When fcc Al(110) on a rhombohedral LaAlO3(10-14) substrate is calculated with r2SCAN+rVV10, the shortest distance across the interface is 1.77 Å and the dipole potential step across the interface is 0.314 eV.

We ran r2SCAN+rVV10 on D0a TaNi3(100) on a hexagonal Cd(0001) substrate and found that its work of separation per unit area is 2.41 J/m², its shortest distance across the interface is 2.52 Å and its contact potential is 1.03 eV.

When P4/nmm Ba2OTe(001) on Fm-3m Rb2SnCl6(100) is calculated with r2SCAN+rVV10, the work of separation per unit area is 0.216 J/m², the shortest distance across the interface is 3.22 Å and the dipole potential step across the interface is 0.153 eV.

We ran r2SCAN+rVV10 on orthorhombic GeSe(100) on a monoclinic La2Si2O7(001) substrate and found that its work of separation per unit area is 0.625 J/m², its shortest distance across the interface is 1.94 Å and its dipole potential step across the interface is 1.38 eV.